* amorphous La2O3, reaction La-O + NH3 → La-NH2 + H-O of one molecule with one La-O bond, at one 2.46 Å bond picked as typical, with the attacked La bonded to 7 O, and the leaving O to 4 La at angles of 104°, 106° and 135° to the bond, with the molecule beside it, before it reacts: r2SCAN+rVV10 (remark: a learned potential made the glass; other bonds change too) La–O distance for the scissile bond (attacked to departing atom) 2.44 Å, d(La–N) between the attacked atom and the N from the molecule 4.49 Å, d(N_molecule–H_transferred) 1.03 Å, distance of the transferred hydrogen atom from the leaving oxygen atom 4.84 Å